Simulation summary

Task: estimate the r2SCAN+rVV10 result for an α-In2Se3-type monolayer of GaInS2Se with S-Ga-Se-In-S stacking from the bottom (polar phase with the 4-coordinated metal on the bottom, coherent switching at fixed cell from the state with the 4-fold metal below and 6-fold above, s: path length over all atoms) (remark: not checked against measurements).
Answer: height of the central anion above the average metal height at s = 4.38 Å -0.45 angstrom